Calculated properties

compound  case  functional  remark  result
decomposition of adsorbed CF₃C(O)₂CHC(O)O to adsorbed CF₃C(O)O and adsorbed CHC(O)O on the Cu(111) surface  -  rev-vdW-DF2  not checked against measurements  energy change of the surface reaction, each species adsorbed on its own -0.36 eV
unsupported (001) nanosheet comprising 6 cationic layers of orthorhombic Pca21-ZrO₂  biaxially strained by -3%, positive and negative faces capped with OH⁻ and H⁺ respectively, 1 of each per 25 Å² cell, polar axis [001]  HSE06 on r2SCAN+rVV10 geometries  this method missed its lab check; sensitive to the arrangement of H; the k-mesh can miss a band edge  bulk-based ionization potential (IP) of the positive polar face 7.35 eV; ionization energy (IE) from the bulk VBM at the face with negative polarization charge 8.05 eV
h-boron nitride  complex formed by a boron antisite on the nitrogen site and hydrogen in an interstitial position, at the measured lattice, charge -1, Cs symmetry, atom: the defect's H, with 2 B as neighbours  r2SCAN  -  Einstein frequency along the stiffest axis (all other atoms fixed) 2426 cm-1; ν̃_E (intermediate-stiffness axis, all other atoms fixed) 892 cm-1; Einstein-oscillator wavenumber ν̃_E for one atom vibrating along its axis of smallest force constant in an otherwise rigid lattice 755 cm-1
removal of CO from gaseous Mo(CO)(NH₃) to leave Mo(NH₃)  -  PBE0-D3(BJ)//ωB97X-D3(BJ)  not checked against measurements; a ground state's spin is unsure  bond dissociation energy (BDE) at 0 K 1.50 eV